{"formula": "reactant complex of the gas-phase protolysis TiCp(OH)2Cl + H2O → TiCp(OH)3 + HCl", "case": "singlet", "xc": "ωB97X-D3(BJ)", "Ti–Cl distance (bond broken in the reaction) [Å]": 2.27, "Mayer bond order of the reaction's scissile Ti–Cl bond": 0.98, "H–O distance (bond broken in the reaction) [Å]": 0.97, "Mayer bond order of the reaction's scissile H–O bond": 0.97, "Ti-O bond distance (bond that forms during the reaction) [Å]": 3.28, "MBO of the Ti–O bond that forms in the reaction": 0.10}